According to detailed balance with unit sticking on optB88-vdW//rev-vdW-DF2, Al(CH3)3 adsorbed on Al-terminated γ-TiAl(110) (remark: the same calculation in rev-vdW-DF2 missed its lab check on binding energies; some starts fell apart, so it may be short-lived) has a log10 k_des (s⁻¹) at 200 °C of 8.5, a log10 k_des (s⁻¹) at 300 °C of 10.1 and a log10 k_des (s⁻¹) at 400 °C of 11.2.